crystal, space group, case, method, remark, result
In2Ti4C(0 0 1) surface, "I41/amd, #141", 19.1 Å thin film, HSE, -, density of states within about 0.2 eV of the Fermi level 0.705 states/eV per atom
AgGdMg2, "I4/mmm, #139", "tin substituting for magnesium, site fraction 1/16", GGA-PBEsol, doubtful, density of states within about 0.4 eV of the Fermi level 1.153 states/eV per atom